Calculated properties

Q: What does DFT (PBEsol) give for the (110) ordered SrMg0.5Zn0.5 surface [Fm-3m, No. 225] (8.4 Å slab)?
A: The workfunction is 2.9 eV.